Computed values

crystal  case  method  WBI(Zr–N_leaving)  IAO charge on the central Zr atom [e]  net atomic charge of the leaving N from IAO population analysis [e]  Wiberg bond index (WBI) for the new Zr-O bond
intermediate in the aqueous cleavage of the Zr-N bond of ZrF3-NH2 (a cluster model of the oxidised surface of a nitride of Zr) by HF with H3O⁺  3 further explicit waters, etchant at 1 mol/L, its parts already together, a path on which the metal first binds the new group; at this point: with the bond whole and a new group other than water on the metal  ωB97M-V/SMD//B3LYP-D4  0.35  1.92  -0.81  0.37